First-principles data

r2SCAN+rVV10 gives the reaction Si-H* + InCp → Si-In* + CpH (ligand exchange on a hydrogen-ended surface) on Si(100)-2×1 slab with the dangling bond of every dimer atom saturated by one H (1.18 nm² supercell) (remark: not checked against measurements) an adsorption energy prior to reaction (negative values indicate binding) of -0.33 eV, a reaction energy from separated reactants to separated products of 0.83 eV, a relative energy of the adsorbed product state before desorption (separated reactants = 0) of 0.28 eV and a volatile by-product desorption energy of 0.55 eV.

HISS + transition-state theory with a kT/h prefactor gives an N(Al)2(Ga) dangling-bond defect near the interfaces of SiO2 with the polar faces of Al0.25Ga0.75N (0.8 Å into the Al0.25Ga0.75N from interface 2, the N face, (000-1), of Al0.25Ga0.75N against SiO2, total charge 0, reaction: N-H → bare N + H on a nearby anion) (remark: one path at one site in one model; not checked against measurements) a lg(k_f/s⁻¹), ZPE-corrected, at 125 °C of -2.3 and a lg(k_f/s⁻¹), ZPE-corrected, at 400 °C of 4.1.

HSE06 + one-dimensional multiphonon theory gives a complex of aluminum replacing gallium and lithium replacing zinc in InGaZnO4 (P2/m, No. 10) (cation-ordered structure, total magnetic moment 2 μB for q = +1 and 1 μB for q = 0) (remark: the pair isn't bound at some charges; the carrier changes its orbital on the way; from an extrapolated curve; other routes probably dominate; such values missed their lab check badly, and real capture can be far faster) a σ_n (direct multiphonon, 300 K, q = +1) of 7.1e-23 cm², a σ_n (direct multiphonon, 150 K, q = +1) of 2.6e-24 cm², a σ_n (direct multiphonon, 450 K, q = +1) of 1.1e-21 cm², a C_n (300 K, direct multiphonon capture, defect charge q = +1 before capture) of 1.7e-15 cm³/s and an apparent activation energy for thermally activated electron capture, from σ_n(T) near 300 K, capture at charge +1 of 0.17 eV.

PBEsol ΔSCF on r2SCAN+rVV10 geometries predicts that a surface Co atom (bonded to 9 Co, and to N of the adsorbate; 0.2 Å above the adsorbate-free surface's top heavy atom) beside reacted SiMe3(NHSiMe3) (split into C5H16NSi2 (on Co) and CH3 (on Co)) on bare Co(0001) slab (surface coverage 0.68 nm⁻²) (remark: its lab check passed, but had no case like this; other products may be lower; about the mean of a spin-split line) has a ΔE_B(Co 2p3/2) relative to the substrate line of -0.13 eV.